We ran r2SCAN+rVV10 on 4H-SiC(000-1) with one H on each top C atom, after adsorbing 12.2 H per nm² (0.98 nm^2 surface supercell) (remark: a rebuilt layer, which a real surface needn't reach; from a provisional projection; on the hexagonally stacked one of this polytype's two terraces) and found that its average H–C ICOHP of added H bonded to 1 C is -9.12 eV and its ICOBI_avg (H–C) for added H with 1 H–C bonds is 0.91.